Calculated properties

At the r2SCAN+U level, GdYCr2O8 [I-4m2, no. 119] shows a CBM effective mass of 5.30 m0. At the r2SCAN+rVV10 level, LaAuBi [P63/mmc] shows an EFG Vzz (Bi) of -23.1 ×10²¹ V/m², an EFG asymmetry (Bi) of 0.00, a magnitude of the Bi quadrupole coupling constant of 235 MHz and a maximum bismuth nuclear quadrupole resonance (NQR) frequency of 39.2 MHz. At the r²SCAN level, Ti4Au2Ga5 [P2/m] shows a free-carrier plasma frequency of 2.61 eV, a root-mean-square Fermi velocity of 3.18 ×10⁵ m/s, a product of resistivity and mean free path of 25.3 ×10⁻¹⁶ Ω m², a lowest Drude plasma frequency of 1.57 eV, a maximum plasma frequency of 3.77 eV and a ρλ product along the best axis of 12.9 ×10⁻¹⁶ Ω m². At the r²SCAN level, Li2PdTeO6 [R3, no. 146] shows an atomic volume of 10.8 Å3/atom. At the r²SCAN level, Ca2Mg3Pt2Sn [Cm, no. 8] shows an incompressibility of 59 GPa. According to r²SCAN, Cr2FeNi [Pmmm, no. 47] has an interband contribution to ε2 at 3 eV of 20 and an interband contribution to ε2 at 5 eV of 8.0. At the r²SCAN level, Ba2AuO4 [I4/mmm] shows a formation energy from the elements of -1.83 eV/atom. At the r²SCAN level, Mg5CuGa2 [P6_3/mmc, no. 194] shows a shear modulus of 33.3 GPa, a Young's modulus of elasticity of 83.4 GPa, a Poisson coefficient of 0.25, a mass density of 3.45 g/cm^3, a K of 55.6 GPa and a universal elastic anisotropy index of 0.54.